Within PBE+U, Sr4Ni3F14 in P-62m is found to have a magnetic moment of 0.10 μB/atom.
PbSnSeTe in P4/mmm, tetragonal (+1.2% biaxial strain in the (001) plane) was studied in PET-OMat-S (machine-learned potential), where its volume equals 32.5 Å³/atom.